Computed values

According to rev-vdW-DF2, Ga_Te in free-standing monolayer GaTe (remark: such values missed their lab check) has a (0/1-) thermodynamic transition level above the valence band edge of 0.78 eV, a (0/1-) thermodynamic transition level below the conduction band edge of 0.67 eV and a (0/-1) charge transition level relative to the vacuum level of -4.71 eV.
At the DD-r²SCAN level, Au in an interstitial position (Au_{i}) in alpha-quartz SiO2 [P3_221] (net spin 1 μB at charge 0 and 0 μB at charge -1, in a metastable form at charge -1) (remark: one charge is never the lowest (negative U)) shows a (0/1-) thermodynamic transition level above the valence band edge of 6.73 eV and a (0/1-) thermodynamic transition level below the conduction band edge of 3.85 eV.